Ba4SbTe2Br (I4/mmm); MS1; calculated band gap: 1.0 eV